Computed values

[rVV10] W3S5Te [Cm]: formation energy per atom = -0.7 eV per atom
[DFT (LDA)] CsK3Au2P2 [Pm] (remark: doubtful: it includes the strain energy of another functional's geometry): formation energy per atom = -0.5 eV per atom
[HSE06+D3(BJ)] TiPt2SSe5 [P3m1] (remark: doubtful: it includes the strain energy of another functional's geometry): formation energy per atom = -0.7 eV per atom
[TPSS] Sr2Ag2AsPO8 [Amm2] (remark: doubtful: it includes the strain energy of another functional's geometry): formation energy per atom = -1.9 eV per atom